DFT results

## clean (0001) surface of ruthenium, C atom (bonded to 3 H and C; one of 4 alike) of intact adsorbed Hf(NEtMe)4, θ = 0.63 nm⁻²
r2SCAN ΔSCF on r2SCAN+rVV10 geometries results
remark: its lab check passed, but had no case like this
EB(C 1s) (EF = 0, calibrated to one experimental line): 284.73 eV

## OH-terminated amorphous SiO₂ (4.1 OH nm⁻²), C atom (in a molecule with no bond to the surface; bonded to 2 H, C and Ru; one of 2 alike) of intact adsorbed (2,4-dimethylpentadienyl)(ethylcyclopentadienyl)ruthenium, θ = 0.69 nm⁻²
HSE06 ΔSCF on r2SCAN+rVV10 geometries results
remark: its lab check passed, but had no case like this; one small patch, and a learned potential made the glass; the surface is metastable, as it has a lower form
C 1s core-level binding energy (CLBE, from the surface's pre-adsorption vacuum level, aligned to one measured peak): 289.28 eV

## clean (110) surface of molybdenum, C atom (bonded to 3 H and C) of intact adsorbed SiMe3(OEt), θ = 0.89 nm⁻²
PBEsol ΔSCF on r2SCAN+rVV10 geometries results
remark: its lab check passed, but had no case like this
EB(C 1s) (EF = 0, calibrated to one experimental line): 285.10 eV

## OH-terminated amorphous HfO₂ (6.7 OH nm⁻²), C atom (bonded to 3 H and C; one of 2 alike) of intact adsorbed acetone, θ = 0.84 nm⁻²
r2SCAN ΔSCF on r2SCAN+rVV10 geometries results
remark: its lab check passed, but had no case like this; one small patch, and a learned potential made the glass; a bond of the surface opens
C 1s core-level binding energy (CLBE, from the surface's pre-adsorption vacuum level, aligned to one measured peak): 289.23 eV